{"formula": "InGaZnO4 with an amorphous structure", "case": "O atom (neighbours Ga at 1.88 Å (which has 4 O), Zn at 1.99 Å (4 O), Zn at 2.11 Å (4 O), In at 2.26 Å (5 O); 1.75 Å from the defect) at an O vacancy (charge +2; the missing O was bonded to 1 In and 2 Zn; nearest metals In at 2.2 Å, Zn at 2.4 Å, Zn at 2.5 Å, Ga at 2.7 Å and Ga at 2.8 Å)", "xc": "HSE06 on r²SCAN geometries", "remark": "such values missed their lab check; a learned potential made the glass", "quadrupole coupling C_Q of ¹⁷O [MHz]": -2.68, "field-gradient asymmetry η": 0.57}